DFT results

LaYCdSe₄(110) surface (Imma) | r2SCAN+rVV10 | surface energy: 0.6 J m-2